Simulation summary

The Be-H pair (Be$_\text{C}$–H$_\text{i}$) in diamond (C) (charge -1, atom: Be with 1 H at 1.22 Å and 4 C at 1.59 to 1.87 Å, part of the defect) was studied in PBEsol ΔSCF on r²SCAN geometries (remark: such values missed their lab check, which had only other elements; one k-point can split like atoms by about 0.3 eV), where its Be 1s core-level binding energy shift relative to substitutional Be on the C site in charge state -2 equals 2.60 eV.